{"formula": "SiH3/a-SiO2 with 4.1 surface OH groups per nm²", "case": "associative (non-dissociative) adsorption at 0.69 nm⁻²", "xc": "r²SCAN+rVV10", "remark": "one small patch, and a learned potential made the glass; the surface is metastable, as it has a lower form", "shortest nonbonded distance from Si of the adsorbed species to H of the substrate surface [Å]": 2.56, "largest change in Si-H bond length on adsorption [Å]": -0.007}
{"formula": "SiF4 on the Si(100)-(2×1):H surface, one H on every dimer atom", "case": "associative (non-dissociative) adsorption at 0.85 nm⁻²", "xc": "r²SCAN+rVV10", "shortest nonbonded distance from Si of the adsorbed species to H of the substrate surface [Å]": 2.99, "largest change in Si-F bond length on adsorption [Å]": 0.005}
{"formula": "SiH3(NMe2) adsorbed on Si0.5Ge0.5(100)-(2×1), with one H on each dimer atom", "case": "coverage 0.82 per nm², intact", "xc": "r²SCAN+rVV10", "remark": "one random arrangement of the alloy", "shortest nonbonded distance from Si of the adsorbed species to H of the substrate surface [Å]": 2.95}